DFT results

DFT (r2SCAN) gives omega-tantalum (space group P6/mmm, #191) a mean Fermi velocity ⟨vF⟩ of 4.821 10⁵ m/s.
DFT (r2SCAN) gives hcp iridium (space group P6_3/mmc, #194) (at 10 GPa) (remark: doubtful) a mean Fermi velocity ⟨vF⟩ of 5.599 10⁵ m/s.
DFT (PBE) predicts that tetragonal ZnPdMg2 (space group P4/mmm, #123) (ε = -3% along [110], all other strain components zero) (remark: doubtful) has a mean Fermi velocity ⟨vF⟩ of 9.831 10⁵ m/s and an E_strain of 7.499 meV per atom.
DFT (PBE) gives hexagonal HfN (hafnium nitride) (space group P6_3/mmc, #194) (remark: doubtful) a mean Fermi velocity ⟨vF⟩ of 5.059 10⁵ m/s.